Calculated properties

Task: estimate the r²SCAN+rVV10 on rescaled rev-vdW-DF2 geometries result for N-terminated ε-TaN(10$\bar{1}$1) with one Ta atom 3.3 Å below the surface replaced by Zn (remark: the same calculation in rev-vdW-DF2 missed its lab check on pure metals).
Answer: reaction energy ΔE for host + Zn(s) → Zn-substituted host + Ta(s) 3.59 eV

Q: What does r²SCAN on r²SCAN+rVV10 geometries give for the reaction Si-Si + HCl → Si-Cl + H-Si of one molecule with one Si-Si bond in amorphous SiOₓ with x = 1.75 (modelled as Si40O70) (at one 2.34 Å bond picked as typical, with the attacked Si bonded to 3 O and 1 Si, and the leaving Si to 3 O and 1 Si at angles of 102°, 115° and 120° to the bond) (remark: barely checked against measurements; the glass is a bond-switching model; other bonds change too; probably about 0.2 eV too low, to judge by coupled cluster on molecules; the highest of 2 saddles)?
A: The barrier height ΔE‡ relative to the infinitely separated molecule and glass is 1.61 eV and the ΔE‡ relative to the molecule's lowest minimum beside the bond is 1.58 eV.

Q: What does r²SCAN + transition-state theory give for a-InGaZnO$_{4}$ (cooled at 3 K/ps) with interstitial H (model 2 (168 atoms/cell)) (remark: a learned potential made the glass; the activation energy is too high, to judge by measurements)?
A: The log₁₀(D / cm² s⁻¹) in charge state +1 at 100 °C is -17.6.

Task: estimate the r²SCAN ΔSCF on r²SCAN+rVV10 geometries result for a surface Ti atom (bonded to 5 O, and to F of the adsorbate; 0.8 Å below the adsorbate-free surface's top heavy atom; one of 2 alike) beside intact adsorbed hexafluorobutadiene on bare anatase TiO2(101) (coverage 0.86 per nm²) (remark: its lab check passed, but had no case like this; at best metastable, as a reacted form is lower; less sure for a transition metal in a compound).
Answer: initial-state component of the Ti 2p3/2 binding energy shift with respect to the substrate line -0.31 eV

Q: What does r²SCAN+rVV10 on rev-vdW-DF2 geometries give for an ordered monolayer of the sulfonic acid C10H5F17O3S (R-SO3H → RSO3* + ½ H2, R = 1H,1H,2H,2H-perfluorodecyl) on clean TiN(100) surface (2.8 molecules/nm², 1 per cell) (remark: this kind of calculation missed its lab check; such changes were mostly too negative)?
A: The work-function modification Δϕ due to the coating is 1.60 eV.

Q: What does HSE06 ΔSCF on r²SCAN+rVV10 geometries give for a C atom (in C2H6Ga; bonded to 3 H and Ga; one of 2 alike) of reacted GaMe3 (split into C2H6Ga (on C) and CH3 (on Si)) on clean (11$\bar{2}$0) surface of the 4H polytype of SiC (surface concentration Γ = 0.93 nm⁻²) (remark: not checked against measurements; other products may be lower)?
A: The shift in carbon 1s binding energy from that of carbon bonded to 3 H and Ga in trimethylgallium vapour is -0.59 eV.

Task: estimate the r2SCAN meta-GGA result for an In atom (bonded to 6 O; 3.73 Å from the defect) at interstitial H (charge -1; as H on metal; nearest metals Ga at 1.6 Å, Ga at 2.9 Å, In at 3.0 Å, Zn at 3.5 Å and Ga at 3.5 Å) in amorphous In-Ga-Zn oxide (In:Ga:Zn = 3:2:1) (remark: not checked against measurements; a learned potential made the glass; usually not the lowest form at this charge; without the cell's charged background, about 0.2 eV higher per unit of positive charge; with the core hole its sign may differ).
Answer: initial-state contribution to the In 1s binding energy shift from the average over In atoms in the defect-free film -0.14 eV and defect-induced initial-state shift in the In 1s binding energy of the same atom 0.13 eV

Task: estimate the r²SCAN+rVV10 result for S-site-doped 2H-MoS$_{2}$ (P63/mmc) with an atomic ratio I/(S + I) of 2.08% (7.7×10²⁰ cm⁻³) (bulk layered solid, periodic dopant array in the neutral charge state, lattice constrained to that of the undoped solid (r2SCAN+rVV10)) (remark: not checked against measurements).
Answer: mean Δa/a$_{0}$ (free cell) 0.439 %, relative c-axis expansion expected on cell optimization 0.956 %, lattice strain ε$_{⊥c}$ for an unconstrained cell 0.180 %, Δa/a per unit doping concentration 5.71 Å3 and calculated ΔE$_{g}$ from dopant-induced strain only 0.048 eV

Q: What does rev-vdW-DF2 give for the band of the rock of CH3 bonded to N (mixed with the antisymmetric deformation of CH3 bonded to N; Si-N stretch of N bonded to two C and Si; the highest in wavenumber of 4 such; one mode per cell) at the reacting site after the step O-SiMe3* + SiH(NMe2)3 → O-SiH(NMe2)2* + SiMe3(NMe2) (earlier: SiMe3(NMe2) binds at O-H and loses NMe2 as HNMe2) on α-cristobalite SiO$_{2}$(101) surface with 4.9 single silanol groups per nm² (cell area 1.6 nm²) (remark: not checked against measurements; the product may have lower forms)?
A: The infrared band strength per cell for out-of-plane polarisation is 8.5 km/mol.

Task: estimate the RPBE on r²SCAN geometries result for Os$_\text{Ni}$ in orthorhombic dinickel silicide (Ni$_{2}$Si) in Pnma (most stable of the symmetry-inequivalent sites) (remark: not checked against measurements).
Answer: solution energy of Os relative to bulk Os and bulk Ni 0.67 eV

Q: What does RPBE//rev-vdW-DF2 give for the reaction iPr-dad* → CH3CH(CH3)NCHCH* + CH3CH(CH3)N* on Al-terminated NiAl(100) (iPr-dad: 1,4-diisopropyl-1,4-diazabutadiene)?
A: The barrier height from the adsorbed reactant to the transition state is 0.62 eV and the E$_{TS}$ − E(gas-phase reactant) is -1.46 eV.

Task: estimate the PBE0-D3(BJ) result for the gas-phase reaction Mn(Me-amd)2 + H2O → Mn(OH)(Me-amd) + HMe-amd (Me-amd: N,N'-dimethylacetamidinato) (remark: not checked against measurements).
Answer: molar reaction entropy Δ_rS_m at 298 K and 1 bar 48 J/(mol K)

Task: estimate the PBEsol at r²SCAN's lattice result for Al$_\text{Zr}$ in ordered Hf$_{0.5}$Zr$_{0.5}$O$_{2}$ in Pc (polar orthorhombic phase, alternating Hf and Zr (001) layers, charge state -1, C1 symmetry).
Answer: average distance between the defect Al and its 3 neighbouring O atoms in a supercell of 96 lattice sites sampled at a single k-point 1.943 angstrom

Q: What does r2SCAN meta-GGA give for an O atom (bonded to 2 Ga and 1 Zn; 2.79 Å from the defect) at an O vacancy holding one H (charge +1; as H on metal; the missing O was bonded to 2 Ga and 1 Zn; nearest metals Ga at 1.8 Å, Ga at 2.7 Å, Zn at 3.0 Å, Zn at 3.5 Å and Ga at 3.6 Å) in amorphous Ga-Zn oxide (Ga:Zn = 1:1) (remark: not checked against measurements; a learned potential made the glass; without the cell's charged background, about 0.2 eV higher per unit of positive charge; with the core hole its sign may differ)?
A: The initial-state contribution to the O 1s binding energy shift from the average over O atoms in the defect-free film is 0.45 eV and the defect-induced initial-state shift in the O 1s binding energy of the same atom is 0.36 eV.

Q: What does HSE06 on r²SCAN geometries give for an O atom (bonded to 1 In and 2 Ga at 1.87 to 2.25 Å) in amorphous oxide of In and Ga in the atomic ratio 1:1 (undefected host, quenched structure no. 6) (remark: such values missed their lab check; a learned potential made the glass; the sign means little, as η is near 1)?
A: The ¹⁷O quadrupolar coupling constant C_Q is 3.50 MHz.

Task: estimate the HSE06 on r²SCAN geometries result for an O atom (bonded to 2 In and 2 Zn at 2.01 to 2.13 Å) in amorphous oxide of In and Zn in the atomic ratio 2:1 (undefected host, quenched structure no. 6) (remark: such values missed their lab check; a learned potential made the glass).
Answer: ¹⁷O quadrupolar coupling constant C_Q -2.49 MHz

Task: estimate the LAK on r²SCAN geometries result for an O atom (bonded to 2 In, 1 Ga and 1 Zn; 2.38 Å from the defect) at an O vacancy holding one H (charge -1; as H on metal; the missing O was bonded to 1 In, 2 Ga and 1 Zn; nearest metals Ga at 1.6 Å, Ga at 1.6 Å, Zn at 2.1 Å, In at 2.1 Å and In at 3.7 Å) in non-crystalline In–Ga–Zn oxide with [In]:[Ga]:[Zn] = 2:1:1 (remark: such values missed their lab check; a learned potential made the glass; it may ionize in a larger cell; metals trap two of the electrons, and in HSE06 such forms are almost never as stable as charge +1).
Answer: ¹⁷O quadrupolar coupling constant C_Q -1.24 MHz

Task: estimate the rev-vdW-DF2//r²SCAN+rVV10 result for the etch step (*Si)Si(OH)3 + HF(g) → *SiH + SiF(OH)3(g) (HF breaking the last Si-Si back bond; once the site has reacted with 2 H2O) on hydrogen-terminated silicon (110) with one Si-H bond per top-layer atom (1.25 nm² surface cell) (remark: r2SCAN+rVV10 missed its lab check on barriers; may include the relief of strain in an etched pit).
Answer: E(TS) − E(adsorbed products) 4.09 eV

Q: What does HSE06 ΔSCF give for a Ga atom (bonded to 4 N at 1.93 to 1.99 Å; 3.4 Å from the defect's centre; 4.2 Å into the GaN from the interface at the N face (000-1) of GaN) at interstitial H (charge +1; 5.4 Å into the GaN from the interface at the N face (000-1) of GaN) in a stack of Al$_{2}$SiO$_{5}$-on-GaN heterostructure with (0001) substrate orientation (remark: atoms' shifts narrowly missed their lab check; one small model of the interface)?
A: The Ga 2p core-level shift relative to the same atom in the defect-free structure is 0.40 eV.

Q: What does LAK on r²SCAN geometries give for a Ga atom (neighbours O at 1.82, 1.83 and 1.86 Å; nearest metal Zn at 2.98 Å; 1.74 Å from the defect) with the most spin in its sphere at an O vacancy (charge +1; the missing O was bonded to 3 Ga and 1 Zn; nearest metals Ga at 1.7 Å, Ga at 1.9 Å, Ga at 2.3 Å, Zn at 2.4 Å and Ga at 3.1 Å) in amorphous oxide of Ga and Zn in the atomic ratio 1:2 (remark: not checked against measurements; a learned potential made the glass; the isotropic part lacks core polarization; this form is never the stable one in HSE06)?
A: The Fermi contact term of the ⁶⁹Ga nucleus is 788 MHz, the ⁶⁹Ga principal HFCC (smallest in magnitude) is 730 MHz, the intermediate-magnitude ⁶⁹Ga A-tensor principal component is 732 MHz and the gallium-69 principal hyperfine parameter A of largest magnitude is 902 MHz.

Q: What does r²SCAN+rVV10 give for the reaction SiH2Cl2(g) + H* → SiH2Cl* + HCl(g) (exchange with a surface group; the molecule's Cl atom bonds to the surface group's H atom, and the rest of the molecule stays on the surface) at a surface N adatom on H-covered GaN(0001)-2×2 with N adatoms (1.05 nm² cell) (remark: not checked against measurements; a higher saddle may lie on the way; the saddle covers only a later part of the step; the saddle may be that of another motion)?
A: The E$_{a}$ from the start of the path is 2.48 eV, the TS energy vs. separated reactants is -0.52 eV and the effective energy barrier including the desorption step (largest climb from any state to any later state) is 2.90 eV.

Task: estimate the r2SCAN meta-GGA result for C diffusion along the Σ11 (113)[1-10] symmetric tilt grain boundary in bcc Mo (remark: this method missed its lab check).
Answer: Q ∥ [1$\bar{1}$0] (incl. any defect formation) 1.90 eV, Q ∥ [33$\bar{2}$] (incl. any defect formation) 4.31 eV, change in diffusion activation energy from bulk to boundary (direction of lowest activation energy) 0.58 eV and activation energy in the easiest direction minus the bulk value, plus the segregation energy -2.49 eV

Q: What does RPBE on r²SCAN geometries give for vacancy-mediated migration of vanadium in tetragonal N3 Nb4 in I4/mmm (Nb-substitutional, in a pair with V_Nb, rich limits at Δμ$_{i}$ = 0 or zero vacancy formation energy, whichever is reached first, without other compounds) (remark: the same calculation in r2SCAN missed its lab check; diffusion in real samples may be far faster)?
A: The E$_{a}$ for diffusion, equilibrium c$_{v}$, Nb-rich is 4.42 eV and the E$_{a}$ for diffusion, equilibrium c$_{v}$, N-rich is 3.05 eV.

Q: What does G₀W₀@r²SCAN + r²SCAN+rVV10 relaxation energies give for Pd$_\text{Mg}$ in tetragonal ordered Mg$_{0.5}$Zn$_{0.5}$Se in P$\bar{4}$m2 (ordered alloy) (remark: less sure for a partly filled d or f shell; a charge may not be stable; the host's gap may be too narrow; not converged with the cell's size; not checked against measurements)?
A: The transition level ε(−2/−1) measured from the VBM is 3.41 eV.

Task: estimate the PBEsol on HSE06 geometries result for an O vacancy with added 2 H (charge +2; 0.9 Å into the amorphous Al2O3 from the interface at the Ga face (0001) of GaN; nearest its centre are H at 1.0 Å, H at 1.8 Å and Al at 1.8 Å) in a stack of Al$_{2}$O$_{3}$-on-GaN heterostructure with (0001) substrate orientation (remark: atoms' shifts narrowly missed their lab check; one small model of the interface; the glass has partly ordered).
Answer: initial-state Al 2p BE with the defect minus that without it, for one atom 1.8 Å from the defect center 1.39 eV, initial-state O 1s BE with the defect minus that without it, for one atom 1.9 Å from the defect center 2.91 eV, initial-state Al 2p BE with the defect minus that without it, for one atom 2.1 Å from the defect center 1.49 eV, initial-state O 1s BE with the defect minus that without it, for one atom 2.1 Å from the defect center 1.34 eV, initial-state Ga 2p BE with the defect minus that without it, for one atom 2.2 Å from the defect center 1.01 eV and initial-state O 1s BE with the defect minus that without it, for one atom 2.2 Å from the defect center 1.07 eV

Task: estimate the r2SCAN meta-GGA result for Os migration by the vacancy mechanism in IrSi in Pnma (on Ir's site, paired with a vacancy of Ir, axes b < a < c).
Answer: net Bader charge of the Os atom in the transition state -1.22 e, magnetic moment of Os at the transition state 0 μB, relaxation volume ΔV$_{rel}$ at the transition state 1.5 Å3, nearest osmium-silicon distance at the transition state 2.31 angstrom and nearest osmium-iridium distance at the transition state 2.81 angstrom

Task: estimate the optB88-vdW//rev-vdW-DF2 result for the loss of one H atom from adsorbed CH$_{3}$OH to the Rh(211) surface, leaving CH$_{2}$OH* and H*, at a CH$_{2}$CHCH$_{2}$ precoverage of 2.8 per nm² (surface cell area 1.07 nm²) (remark: the same calculation in rev-vdW-DF2 missed its lab check on clean surfaces' barriers; any barrier to entering the layer is left out).
Answer: E$_{TS}$ − E(gas-phase reactant) 0.15 eV

Q: What does DFT (PBEsol) give for the band of the bend of OH bonded to Ga and Hf (the lower in wavenumber of 2 such; one mode per cell) at the reacting site after the step O-H* + GaEt3 → O-GaEt2* + C2H6 on hydroxylated m-HfO$_{2}$($\bar{1}$11) surface (OH coverage: 2.3 nm⁻² terminal, 2.3 nm⁻² bridging) (cell area 1.3 nm²) (remark: not checked against measurements; the product may have lower forms; rough, from few k-points)?
A: The infrared band strength per cell, summed over the two in-plane axes is 43 km/mol.

Q: What does r²SCAN+rVV10 give for the ligand transfer F* + SiCl2(CH3)2 → Cl* + SiFCl(CH3)2, which hands Cl to a top Ga atom (originally bonded to 6 F) on GaF$_{3}$(01$\bar{1}$2) surface at a six-coordinate site (2.01 nm² surface cell) (remark: the saddle may be that of another motion)?
A: The change in zero-point energy from the adsorbed state to the transition state is -0.02 eV and the zero-point energy correction to the transition-state energy, relative to the separated reactants is 0.02 eV.

Q: What does LAK on r²SCAN geometries give for an O atom (bonded to 4 In; 2.55 Å from the defect) at interstitial H (charge -1; as a hydroxyl; nearest metals In at 2.4 Å, Ga at 2.5 Å, In at 2.5 Å, In at 2.6 Å and Zn at 2.7 Å) in amorphous In-Ga-Zn oxide (In:Ga:Zn = 4:1:1) (remark: such values missed their lab check; a learned potential made the glass; it may ionize in a larger cell; metals trap two of the electrons, and in HSE06 such forms are almost never as stable as charge +1; includes a lasting rearrangement of the glass)?
A: The ¹⁷O quadrupolar coupling constant C_Q is 2.71 MHz.

Q: What does TASK on r²SCAN geometries give for SnO$_{2}$ (P42/mnm) at a substitutional I doping level of 5.7×10²⁰/cm³ (1.04% of O positions) (neutral dopant superlattice, lattice fixed at the undoped r2SCAN value, C$_{s}$ site, without SOC) (remark: not checked against measurements; another form is close in energy, and other methods may prefer it)?
A: The dopant-induced VB edge shift (host-core reference) is -0.065 eV, the valence-band-edge spectral weight after doping is 67 %, the projection of the VBM state onto I is 6.4 %, the ΔE$_{C}$ on doping (host-core aligned) is -0.016 eV, the unfolded spectral weight of the conduction band minimum is 98 % and the projection of the CBM state onto I is 1.1 %.

Q: What does r²SCAN-D4 on a saddle from the learned potential OrbMol-v2 give for the silyl-transfer reaction HfF$_{4}$ + Si$_{2}$Cl$_{6}$ → Hf(SiCl$_{3}$)F$_{3}$ + SiCl$_{3}$F in the gas phase (remark: not checked against measurements; DFT didn't confirm this saddle)?
A: The singlet TS electronic energy with respect to the isolated reactants is 125.0 kJ mol⁻¹.